{"formula": "ZB indium phosphide", "case": "pair made of a P-on-In antisite and N replacing P, charge 0, atom: P with 3 P at 2.26 Å, part of the defect", "xc": "HSE06 ΔSCF on r2SCAN geometries", "remark": "such values missed their lab check, which had only other elements; one k-point can split like atoms by about 0.3 eV", "change in phosphorus 2p binding energy from its perfect-crystal value [eV]": 1.78}